DFT results

Task: estimate the r2SCAN meta-GGA result for cubic In₄PN₃ in P4̄3m, cubic.
Answer: mean atomic volume 18 Å3/atom

Task: estimate the GGA-PBEsol result for tetragonal scandium tantalum vanadium oxide (Sc₂TaVO₈) in I4̄, tetragonal (ε_biax = -1.5% in the (001) plane).
Answer: theoretical min. direct gap 2.516 eV